K6CoS4 (space group P63mc) by r²SCAN+rVV10 -> Co–S nearest-neighbor distance 2.36 angstrom, K–S nearest-neighbor distance 3.10 angstrom
Rb4CaNp3O12 (space group Im-3m) by r2SCAN -> Np–O nearest-neighbor distance 1.93 angstrom, Ca–O nearest-neighbor distance 2.38 angstrom, Rb–O nearest-neighbor distance 3.05 angstrom